r2SCAN molecular dynamics run on bare Si(100) p(2x2) slab with tilted dimers, one impact of a neutral 12 eV H atom, incident along the normal, on a line that passes 1.79 Å from Si at the top and 0.84 Å from Si 1.4 Å below the top, slab at 0 K (remark: one trajectory, not a mean) finished: projectile–H distance of closest approach = 0.77 angstrom, projectile–Si distance of closest approach = 1.07 angstrom, maximum recoil energy Er,max of Si slab atoms = 0.33 eV